Task: estimate the r2SCAN+U result for orthorhombic nickel arsenate (for T = 600 K).
Answer: size of cubic forces relative to harmonic forces in per cent for classical thermal motion 22, four-phonon percentage of the total scattering rate of heat-carrying phonons 6 and wave-like tunneling share of κ_L in percent 9

Task: estimate the DFT-r2SCAN result for benitoite-type BaTiSi3O9 (for T = 300 K).
Answer: size of cubic forces relative to harmonic forces in per cent for classical thermal motion 14, four-phonon percentage of the total scattering rate of heat-carrying phonons 8 and wave-like tunneling share of κ_L in percent 17